Simulation summary

According to r2SCAN+rVV10, a surface Cu atom (bonded to 2 O; 0.7 Å below the adsorbate-free surface's top heavy atom) beside reacted SiHMe3 (split into C3H9Si (on O) and OH (with O from the slab, with no bond to the surface)) on clean Cu2O(111) (at a coverage of 0.81/nm²) (remark: another termination may be more stable; the surface is metastable, as it has a lower form; includes a rearrangement of the slab; other products may be lower) has a distance from Cu to its nearest bonded O neighbour of 1.84 Å and a largest bonded Cu–O distance of 1.90 Å.